unsupported 6-cation-layer ZrO2 (101) slab cleaved from the tetragonal P42/nmc phase, indexed on a 3.6 × 3.6 × 5.2 Å cell, bare, doped with 1 Ge for Zr per 45 Å² cell, dopants in the outermost cation layer by r2SCAN+rVV10 (remark: this method missed its lab check) → segregation energy from the film's middle (negative if favorable) 0.014 eV per Ge